First-principles data

Crystal	Case	Theory	Result
the transition state in the aqueous oxidation of the Si-Si bond of SiH2-Si on an edge of a ten-atom cage cut from silicon and capped with H, as on a (100) face (a cluster model of silicon) by H2O2 with HF	3 further explicit waters, etchant at 1 mol/L, its parts already together, one-step oxidation; at this point: 2 Si-O bonds form, Si-Si breaks, O-O breaks and 4 H transfers	ωB97M-V/SMD//B3LYP-D4	Wiberg bond order between the central Si and the leaving Si 0.70; IAO charge on the central Si atom 0.53 e; q_IAO(leaving Si) 0.01 e; forming-bond Si–O Wiberg index 0.46
first transition state in the aqueous oxidation of the Si-Si bond of Si(SiH3)(SnH3)(OH)-SiH3 (a cluster model of SiGeSn) by H2O2	3 further explicit waters, etchant at 1 mol/L, multistep oxidation; at this point: Si-O forms and H transfer	ωB97M-V/SMD//B3LYP-D4	Wiberg bond order between the central Si and the leaving Si 0.95; IAO charge on the central Si atom 0.63 e; q_IAO(leaving Si) 0.36 e; forming-bond Si–O Wiberg index 0.31
first transition state in the aqueous cleavage of the Si-Si bond of SiH3-SiH3 (a cluster model of silicon) by OH⁻	4 further explicit waters, etchant at 1 mol/L, associative path; at this point: Si-O forms	ωB97M-V/SMD//B3LYP-D4	Wiberg bond order between the central Si and the leaving Si 1; IAO charge on the central Si atom 0.45 e; q_IAO(leaving Si) 0.37 e; forming-bond Si–O Wiberg index 0.17
first transition state in the aqueous cleavage of the Si-Si bond of Si(OH)-Si at a corner of a ten-atom cage cut from silicon and capped with H, as on a (111) face (a cluster model of silicon) by HF2⁻ with NH4⁺	3 further explicit waters, etchant at 1 mol/L, its parts already together, associative path; at this point: Si-F forms	ωB97M-V/SMD//B3LYP-D4	Wiberg bond order between the central Si and the leaving Si 0.94; IAO charge on the central Si atom 0.67 e; q_IAO(leaving Si) 0.21 e; forming-bond Si–F Wiberg index 0.17